First-principles data

[PBEsol+DMFT] Fe-Ni compound Fe7Ni3 (C2/m): largest lasting moment of a d shell in the paramagnet = 1.606 μB, largest instantaneous moment of a d shell = 2.287 μB, mass enhancement of the quasiparticles = 3.437